Computed values

r2SCAN with the RPA's correction gives the Va_Ni× defect in NiPdAl₂Si₂ [P4̄m2] a V_Ni formation energy (RPA-corrected) of 1.74 eV.